Computed values

formula & system & theory & remark & result \\
\hline
germanium & Cu$_{Ge}$, global-minimum configuration found for each charge state & HSE06 & the spin is unsure; a charge isn't stable at this strain & (0/-1) transition level above the valence band maximum under -2% biaxial (001) in-plane strain, for the lowest-energy orientation -0.103 eV; (0/-1) transition level above the valence band maximum under +2% biaxial (001) in-plane strain, for the lowest-energy orientation -0.229 eV \\
amorphous Ga2O3 & O atom (bonded to 3 Ga; 2.61 Å from the defect) at interstitial H (charge +1; as a hydroxyl; nearest metals Ga at 2.3 Å, Ga at 2.6 Å, Ga at 2.7 Å, Ga at 2.8 Å and Ga at 2.9 Å) & LAK on r2SCAN geometries & such values missed their lab check; a learned potential made the glass; includes a lasting rearrangement of the glass & NQCC C_Q for ¹⁷O 5.47 MHz \\